Computed values

At the r2SCAN level, V2MnBaK2O8 (space group #164) shows a CBM effective mass of 1.90 m0.